We ran r²SCAN molecular dynamics on a knocked-on nitrogen atom in GaN (No. 186) (wurtzite phase, primary knock-on atom with 4 Ga nearest neighbors, 192-atom simulation cell, T = 0 K, initial velocity along [0.11 0.08 -0.19 -1], 10° from the vector to a nearest neighbor, aimed 0.3 Å wide of the Ga atom 1.9 Å ahead, one 32.6 eV recoil event) and found that its displacement of the primary knock-on atom from its lattice site at 293.44 fs is 3.52 Å, its displacement of the primary knock-on atom from its lattice site at 437.3 fs is 4.09 Å and its displacement of the primary knock-on atom from its lattice site at 658.34 fs is 4.32 Å.

We ran r²SCAN molecular dynamics on a knocked-on antimony atom in AlSb (No. 216) (single 17.2 eV recoil along [-0.2 -1 -0.57] in a 144-atom cell at 0 K, 4-fold Al coordination, launched 29° from the vector to a bonded neighbour, initial line of flight passing 1.3 Å from the Al atom 2.3 Å ahead) and found that its displacement of the primary knock-on atom from its lattice site at 859.94 fs is 1.02 Å and its displacement of the primary knock-on atom from its lattice site at 1293.34 fs is 0.38 Å.